DFT results

When a surface Hf atom (bonded to 6 O, and to F of the adsorbate; 2.0 Å below the adsorbate-free surface's top heavy atom) beside reacted HF (split into F (on Hf) and H (on O)) on hydroxyl-covered monoclinic HfO2(-111) with OH densities of 2.3 nm⁻² (terminal) and 2.3 nm⁻² (bridging) (adsorbate coverage of 0.76 per nm²) is calculated with r²SCAN+rVV10 (remark: other products may be lower), the Hf-O bond length (min) is 2.07 Å, the largest bonded Hf–O distance is 2.25 Å and the interatomic distance of the Hf-F bond (substrate to adsorbate) is 2.02 Å.